We ran r²SCAN+rVV10 on the (1 1 0) facet of La₅RuTe₂ in Pbam (outermost layer a half-occupied layer of Te, subsurface 2 La) and found that its WF is 2.90 eV. We ran r²SCAN on the (1 3 0) facet of V₄SiC₂ in Cmcm (outermost layer Si, subsurface V) and found that its WF is 4.47 eV.